DFT (r2SCAN) gives an O atom (bonded to 1 In and 3 Zn at 2.00 to 2.23 Å) in amorphous InGaZnO$_4$ (defect-free, quenched sample 6) (remark: such values missed their lab check; a learned potential made the glass) a C_Q (e²qQ/h) of ¹⁷O of 2.99 MHz and a quadrupolar asymmetry parameter η$_Q$ of 0.07.